First-principles data

InGaZnO₄ (amorphous, quench rate = 270 K/ps), Ga atom (bonded to 4 O; 3.38 Å from the defect) at an O vacancy holding one H (charge +1; as H on metal; the missing O was bonded to 2 In and 1 Ga; nearest metals Ga at 1.9 Å, In at 2.3 Å, In at 2.6 Å, Zn at 2.8 Å and In at 3.1 Å) / DFT-r2SCAN (remark: not checked against measurements; a learned potential made the glass; without the cell's charged background, about 0.2 eV higher per unit of positive charge; with the core hole its sign may differ) / initial-state Ga 1s core-level shift (CLS) from the mean Ga binding energy in the defect-free film 0.10 eV / Ga 1s BE shift (initial state only, same atom, defective minus pristine) 0.06 eV
α-cristobalite SiO2(101) with 4.9 single silanols per nm², O atom (bonded to C and Hf; accepting an H bond from O; one of 4 alike) of intact adsorbed Hf(OMe)4, coverage 0.61 per nm² / r2SCAN+rVV10 / internuclear distance of the oxygen-carbon bond 1.42 Å / internuclear distance of the oxygen-hafnium bond 2.05 Å / H···A contact length of the accepted hydrogen bond (D = O) 1.51 Å / vertical offset Δz from the highest non-H atom of the pre-adsorption surface 1.1 Å
zinc-blende silicon carbide, Mo incorporated on the C sublattice (Mo_{C}), off-centre Mo configuration, q = +2, n_def = 1 × 10^20 cm^-3, phonon–electron scattering omitted / HSE06 (partly with r2SCAN force constants) + T-matrix and Boltzmann transport (remark: the same calculation in r2SCAN missed its lab check on dopants that give free carriers; the defect's scattering is probably a little low; from a small supercell, whose images affect the defect strongly) / mode-averaged phonon-defect scattering rate at 2 THz with only the interatomic force constants (IFCs) perturbed 0.51 ns⁻¹ / mode-averaged phonon-defect scattering rate at 3 THz with only the interatomic force constants (IFCs) perturbed 3.9 ns⁻¹ / mode-averaged phonon-defect scattering rate at 4 THz with only the interatomic force constants (IFCs) perturbed 34 ns⁻¹ / mode-averaged phonon-defect scattering rate at 6 THz with only the interatomic force constants (IFCs) perturbed 140 ns⁻¹ / mode-averaged phonon-defect scattering rate at 8 THz with only the interatomic force constants (IFCs) perturbed 160 ns⁻¹ / mode-averaged phonon-defect scattering rate at 12 THz with only the interatomic force constants (IFCs) perturbed 130 ns⁻¹
B in place of Al at the 180° domain wall on (11-20) in wurtzite AlN, the armchair inversion boundary, charge 0, one defect per 107 Å² of wall / PBEsol on r2SCAN+rVV10 geometries (remark: not checked against measurements) / binding energy of the defect to the domain wall, positive for attraction 0.194 eV / abs(ΔE) between the two domains 0.001 eV